Simulation summary

[optB86b-vdW] Co5Al6 (C2/m), Ni substituting for Co (14-fold site), 1 in 15 (remark: doubtful: it includes the strain energy of another functional's geometry): substitution energy = -0.02 eV
[HSEsol] Mg4Ag3Sn (R-3m), (11-20) surface, 9.5 Å film (remark: doubtful: it includes the strain energy of another functional's geometry): surface energy γ = 0.79 J m-2
[r2SCAN+rVV10] Nb₂Ta₂SrO₆ (P4/mmm, no. 123), neutral vacant O site (3-fold site), 33-atom cell: near-Fermi-level density of states (DOS, window half-width ≈ 0.4 eV) = 0.245 states/eV per atom
[HISS] L10 PtCo (P4/mmm, no. 123), Mn replacing Co, 25% Mn (remark: doubtful: the cell isn't fully relaxed): near-Fermi-level density of states (DOS, window half-width ≈ 0.4 eV) = 0.311 states/eV per atom, spin polarization near the Fermi level = -40.92 %, total magnetic moment per cell = 12.52 μB, maximum site-projected spin moment = 4.403 μB
[DFT (r2SCAN)] Ta4W3Ir (Pmmm), Ti substituting for Ta (next to 2 Ir and 6 W), 1 in 16: near-Fermi-level density of states (DOS, window half-width ≈ 0.4 eV) = 0.509 states/eV per atom
[DFT (PBEsol)] Al₄Ni₅Sc (P4/mmm, no. 123), (110) facet, 4.1 Å film: work function φ = 4.37 eV
[DFT (PBEsol)] SnPbSeTe (P2/m, no. 10), neutral vacant Sn site, 32-atom cell, from the pure elements: ΔEf = 1.24 eV
[r2SCAN+D3(BJ)-ATM] Pd₅Sc₄Ca (P4/mmm, no. 123): near-Fermi-level density of states (DOS, window half-width ≈ 0.2 eV) = 0.533 states/eV per atom
[DFT (r2SCAN)] Ga₂Al₄CrTi (P4/mmm, no. 123): near-Fermi-level density of states (DOS, window half-width ≈ 0.4 eV) = 0.341 states/eV per atom, spin polarization near the Fermi level = -15.68 %, maximum site-projected spin moment = 2.619 μB
[DFT-LDA] Al₃Ni₃Co₂ (Amm2, no. 38) (remark: doubtful: it includes the strain energy of another functional's geometry): enthalpy of mixing ΔH_mix from the Cmmm end members Co₅Al₃ and Ni₅Al₃ = 24.46 meV per atom
[PBEsol+D3(BJ)] SrTe (P63/mmc), (10-10) surface, 8.0 Å film: valence band maximum below the vacuum level = 5.01 eV
[DFT (r2SCAN)] Co2Cu2Al (R-3m), (10-11) surface, 6.6 Å film: near-Fermi-level density of states (DOS, window half-width ≈ 0.2 eV) = 0.533 states/eV per atom, spin polarization near the Fermi level = -40.38 %, maximum site-projected spin moment = 1.876 μB
[MACE-MPA-0 (machine-learned potential)] MgLaGa2Al (I-4m2): bulk modulus B = 68 GPa
[DFT-LDA] SnV₅ (Cmmm, no. 65), (100) facet, 4.3 Å film (remark: doubtful: it includes the strain energy of another functional's geometry): surface energy γ = 2.26 J m-2
[OFR2] Ti₂N (P-3m1, no. 164): near-Fermi-level density of states (DOS, window half-width ≈ 0.4 eV) = 0.788 states/eV per atom
[PET-MAD-S 1.6 (machine-learned potential)] Zr2RuZn (P4/mmm): lowest optical phonon frequency at Γ (imaginary shown as negative) = 96.27 cm⁻¹
[DFT (r2SCAN)] PdV₇ (I4/mmm, no. 139), neutral vacant vanadium site (next to 4 Pd and 10 V), 32-atom cell: near-Fermi-level density of states (DOS, window half-width ≈ 0.4 eV) = 1.091 states/eV per atom
[r2SCAN+D3(BJ)-ATM] InNbO4 (P2/c), Lu substituting for Nb, 1 in 4: total magnetic moment per cell = 2 μB, maximum site-projected spin moment = 0.601 μB
[hybrid DFT (HSE06)] YbF₃, (010)-oriented film, about 10 Å thick, with Br for the outermost F (remark: doubtful: the result may owe much to the strain of another method's geometry; 4f levels left out): theoretical minimum direct band gap = 0.496 eV
[PBE0-1/3] Mg₂Au₄SiGeS₆Se₂ (Cm, no. 8) (remark: doubtful: it includes the strain energy of another functional's geometry): enthalpy of mixing ΔH_mix from the Cm end members Au₂MgSiS₃Se and Au₂MgGeS₃Se = 0.520 meV per atom
[hybrid DFT (HSE06)] Ni₆Rh₃V₂Ta (C2/m, no. 12): mean atomic volume = 12.1 Å^3/atom
[DFT (PBEsol)] Y2Cu2Ga (C2/c), (010) surface, 10.8 Å film: work function φ = 3.41 eV
[optB88-vdW] AlCuPt₂ (I4/mmm, no. 139), (100) facet, 8.0 Å film: theoretical Eg = 0.00 eV
[r2SCAN+D3(BJ)] AlSe (Cmcm, no. 63): mean atomic volume = 24.9 Å^3/atom
[SevenNet-0 (machine-learned potential)] Nb₂TiC (P6₃/mmc, no. 194), (10-10) facet, 8.0 Å film: surface energy γ = 2.54 J m-2
[MS0] Rh₄Mg₈Ca (C2/m, no. 12): near-Fermi-level density of states (DOS, window half-width ≈ 0.4 eV) = 0.491 states/eV per atom
[DFT (r2SCAN)] Hf2O (Pnnm), N substituting for O, 1 in 8: a-axis length = 5.077 angstrom, b-axis lattice constant = 5.695 angstrom, unit-cell parameter c = 3.165 angstrom, average nearest-neighbor distance at the 6-coordinate dopant site = 2.237 angstrom, change in cell volume per atom = 0.093 %
[DFT (r2SCAN)] In6GaP5As2 (Cm), neutral Ga-on-As antisite (site 2 of 2), 42-atom cell: theoretical E_gap (HOMO-LUMO) = 0.000 eV
[DFT (PBEsol)] AlSrSi₂ (P-3m1, no. 164), Sn replacing Al, 5.56% Sn: near-Fermi-level density of states (DOS, window half-width ≈ 0.4 eV) = 0.236 states/eV per atom
[DFT (PBEsol)] Ge4C (R-3m), Sb substituting for Ge (site 3 of 4), 1 in 24: a-axis length = 3.746 angstrom, unit-cell parameter c = 45.99 angstrom, average nearest-neighbor distance at the 4-coordinate dopant site = 2.560 angstrom, change in cell volume per atom = 1.590 %
[r2SCAN+SOC] Ti₂WZr₂C₅ (R-3m, no. 166), B replacing C (next to 6 Ti), 1 in 20 (remark: doubtful: it includes the strain energy of another functional's geometry): substitution energy = 1.11 eV
[DFT (r2SCAN)] GaCuSi₂O₆ (R3, no. 146): enthalpy of formation = -2.20 eV atom⁻¹